Simulation summary

Formula	Symmetry	Functional	Result
monoclinic Mg4NiGa	C2/c, No. 15	DFT (r2SCAN)	average Mg Bader charge 1.42 e; average Ni Bader charge -2.84 e; average Ga Bader charge -2.82 e
SrCu4Ag8	I4/mmm	DFT (r2SCAN)	average Sr Bader charge 1.41 e; average Cu Bader charge -0.01 e; average Ag Bader charge -0.17 e
monoclinic C11H20AuClN2	C2/c, No. 15	r2SCAN+rVV10	average N Bader charge -1.29 e; average H Bader charge 0.04 e; average Au Bader charge 0.21 e; average C Bader charge 0.20 e; average Cl Bader charge -0.58 e
Sc4Cu2AgAl	R-3m	DFT (r2SCAN)	average Sc Bader charge 1.47 e; average Cu Bader charge -1.43 e; average Ag Bader charge -1.73 e; average Al Bader charge -1.29 e
La3Au4Ge4	Immm	DFT (r2SCAN)	average La Bader charge 1.63 e; average Au Bader charge -0.93 e; average Ge Bader charge -0.29 e
KYHP3O10	P-1	DFT (r2SCAN)	average K Bader charge 0.91 e; average Y Bader charge 2.38 e; average H Bader charge 0.67 e; average P Bader charge 3.87 e; average O Bader charge -1.56 e
rhombohedral MgTeO3·6H2O	R3, No. 146	r2SCAN+rVV10	average Mg Bader charge 1.78 e; average H Bader charge 0.64 e; average Te Bader charge 2.31 e; average O Bader charge -1.31 e
tetragonal Pd5Cu4In	P4/mmm, No. 123	DFT (r2SCAN)	average Pd Bader charge -0.33 e; average Cu Bader charge 0.24 e; average In Bader charge 0.71 e
CaSc3Pt8	R3m	DFT (r2SCAN)	average Ca Bader charge 1.39 e; average Sc Bader charge 1.68 e; average Pt Bader charge -0.80 e
UO3	P212121	DFT (r2SCAN)	average U Bader charge 3.06 e; average O Bader charge -1.02 e
RhPt3	Cmmm	DFT (r2SCAN)	average Rh Bader charge 0.24 e; average Pt Bader charge -0.08 e
monoclinic BiPaTe4	P2/m, No. 10	r2SCAN+rVV10	average Bi Bader charge 0.83 e; average Pa Bader charge 1.89 e; average Te Bader charge -0.68 e
monoclinic K3Tl2InI6	C2/m, No. 12	r2SCAN+rVV10	average K Bader charge 0.82 e; average Tl Bader charge 0.60 e; average In Bader charge 0.64 e; average I Bader charge -0.72 e
orthorhombic Ca2AgGa	Amm2, No. 38	DFT (r2SCAN)	average Ca Bader charge 1.33 e; average Ag Bader charge -1.37 e; average Ga Bader charge -1.30 e
trigonal Hf2TiRh3	P-3m1, No. 164	DFT (r2SCAN)	average Hf Bader charge 1.62 e; average Ti Bader charge 1.43 e; average Rh Bader charge -1.56 e
LaPd4Zn2Al	R-3m	DFT (r2SCAN)	average La Bader charge 1.54 e; average Pd Bader charge -1.01 e; average Zn Bader charge 0.31 e; average Al Bader charge 1.86 e